DFT results

Ni3Rh (1 0 0) surface [I4/mmm], 5.3 Å thick film by r2SCAN meta-GGA -> electronic DOS in a window of about ±0.2 eV centered on the Fermi energy 1.321 states/eV per atom, spin polarisation of the electronic states near the Fermi level -72.33 %, maximum atom-resolved spin moment 1.072 μ_B
zinc metatitanate (ZnTiO3) [P-1] by r2SCAN meta-GGA -> formation energy -2.53 eV atom⁻¹ [expt.: ZnTiO3 (R-3): formation enthalpy = -309.1 kcal/mol (298 K)]
InZr5 [Cmmm] by r2SCAN+D3(BJ) -> formation energy -0.19 eV atom⁻¹
NbSiC2 [Pmn21] by r2SCAN+rVV10 -> electronic DOS in a window of about ±0.4 eV centered on the Fermi energy 0.413 states/eV per atom